Li3AgI4 [Pmm2] was studied in PBEsol, where its relative energy E<sub>rel</sub> (reference: I-42m ordering) equals 0.065 meV/atom.
Within N12-SX, AgGaS<sub>4</sub>Zn<sub>2</sub> [Ama2, orthorhombic] (remark: doubtful: it includes the strain energy of another functional's geometry) is found to have a relative energy E<sub>rel</sub> (reference: I-42m ordering) of 43.07 meV/atom.
Within r2SCAN, ordered Hg<sub>0.75</sub>Zn<sub>0.25</sub>Te [Pc, monoclinic] is found to have a relative energy E<sub>rel</sub> (reference: I-42m ordering) of 4.285 meV/atom.
Within r2SCAN, Cu<sub>2</sub>GeSe<sub>4</sub>Zn [Ama2, orthorhombic] is found to have a relative energy E<sub>rel</sub> (reference: I-42m ordering) of 0.583 meV/atom.
Within r2SCAN, InMg<sub>2</sub>NaSe<sub>4</sub> [Aem2, orthorhombic] is found to have a relative energy E<sub>rel</sub> (reference: I-42m ordering) of 20.42 meV/atom.
ordered CuGa<sub>0.5</sub>Al<sub>0.5</sub>Se<sub>2</sub> [Ama2, orthorhombic] was studied in HSE06 (remark: doubtful: it includes the strain energy of another functional's geometry), where its relative energy E<sub>rel</sub> (reference: I-42m ordering) equals 38.34 meV/atom.
C<sub>4</sub>Cu<sub>4</sub>Lu<sub>3</sub>Y [Cmmm, orthorhombic] was studied in r2SCAN+D3(BJ), where its relative energy E<sub>rel</sub> (reference: I-42m ordering) equals 1.906 meV/atom.
ordered InP<sub>0.25</sub>As<sub>0.25</sub>Sb<sub>0.5</sub> [Ama2, orthorhombic] was studied in r2SCAN, where its relative energy E<sub>rel</sub> (reference: I-42m ordering) equals 0.130 meV/atom.
BiCu<sub>2</sub>ScSe<sub>4</sub> [Pmm2, orthorhombic] was studied in PBEsol, where its relative energy E<sub>rel</sub> (reference: I-42m ordering) equals 1.961 meV/atom.